Computed values

According to the study of adsorption in HSE06 (starting from r2SCAN's structures), B-Nb₂O₅(111) surface has an adsorption energy of OH by HSE06 of 1.95 eV.

At the the study of adsorption in HSE06 (starting from r2SCAN's structures) level, Bi₃O₁₆SbTa₄(100) surface (P2/c) (slab: large) shows an adsorption energy of OH by HSE06 of 1.82 eV.

According to the study of adsorption in HSE06 (starting from r2SCAN's structures), MnO₄W(010) surface (P2/c) (slab: large) has an adsorption energy of OH by HSE06 of 1.07 eV.

According to the study of adsorption in HSE06 (starting from r2SCAN's structures), epsilon-Bi₂O₃(110) surface (slab: large) has an adsorption energy of OH by HSE06 of 2.09 eV.

According to the study of adsorption in HSE06 (starting from r2SCAN's structures), Fe₂Mo₃O₁₂(001) surface (P2₁/c) has an adsorption energy of OH by HSE06 of 2.48 eV.

At the the study of adsorption in HSE06 (starting from r2SCAN's structures) level, CdCuGeO₄(010) surface (Pnma) shows an adsorption energy of OH by HSE06 of 1.45 eV.

According to the study of adsorption in HSE06 (starting from r2SCAN's structures), the (001) face of O₂Ti(B) (C2/m) (slab: large) has an adsorption energy of OH by HSE06 of 2.43 eV.

According to the study of adsorption in HSE06 (starting from r2SCAN's structures), InIrMgO₈TeZn(100) surface (P2₁) (slab: large) has an adsorption energy of OH by HSE06 of 1.30 eV.

At the the study of adsorption in HSE06 (starting from r2SCAN's structures) level, CaFe₂O₄(130) surface (Cmcm) shows an adsorption energy of OH by HSE06 of 1.42 eV.

At the the study of adsorption in HSE06 (starting from r2SCAN's structures) level, HfMgNiO₁₀Ti₃(011) surface (P2/m) (slab: large) shows an adsorption energy of OH by HSE06 of 1.37 eV.

According to the study of adsorption in HSE06 (starting from r2SCAN's structures), the (001) surface of MnGaO3 (P-1) (slab: large) has an adsorption energy of OH by HSE06 of 1.52 eV.

According to the study of adsorption in HSE06 (starting from r2SCAN's structures), CuGeO₄Zn(010) surface (P2₁/c) has an adsorption energy of OH by HSE06 of 1.56 eV.

According to the study of adsorption in HSE06 (starting from r2SCAN's structures), orthorhombic perovskite NdO₃Sc(010) surface has an adsorption energy of OH by HSE06 of 1.00 eV.

According to the study of adsorption in HSE06 (starting from r2SCAN's structures), Mo₂Nb₃O₁₄Rb(0001) surface (R-3m) (slab: large) has an adsorption energy of OH by HSE06 of 2.71 eV.

At the the study of adsorption in HSE06 (starting from r2SCAN's structures) level, the (001) surface of CsNb3O8 (P21/m) (slab: large) shows an adsorption energy of OH by HSE06 of 2.47 eV.

At the the study of adsorption in HSE06 (starting from r2SCAN's structures) level, the (021) surface of SrCu2O4 (Cmmm) shows an adsorption energy of OH by HSE06 of 1.99 eV.